First-principles data

Ta2Ir5Si [P4/mbm] (no spin) was studied in r2SCAN meta-GGA, where its volume equals 15 Å³/atom. Within r2SCAN+rVV10, OsSe6 [P-1] is found to have a formation energy of 0.0 eV/atom. Within r2SCAN+U, ZnNiRuO4 [Imma, #74] is found to have a density of 6.35 g/cm³ and an energy above competing phases of 20 meV/atom. Within r2SCAN+rVV10, Al2SnAs2 [R-3m, #166] is found to have a volume of 23 Å³/atom. TaPd2Ge3 [Cmcm, #63] was studied in r2SCAN meta-GGA, where its net magnetic moment equals 0.0 μB/atom. Within r2SCAN meta-GGA, Cr5Ge [C2/c, #15] is found to have a volume of 14 Å³/atom. Ni4Pd13Sn3 [Pmm2, #25] was studied in r2SCAN meta-GGA, where its shear modulus equals 56 GPa and its Young's modulus equals 153 GPa. Within r2SCAN meta-GGA, LaGa3O6 [Pnma] is found to have a density of 6.50 g/cm³, an energy above competing phases of 64 meV/atom and a cohesive energy of 5.41 eV/atom.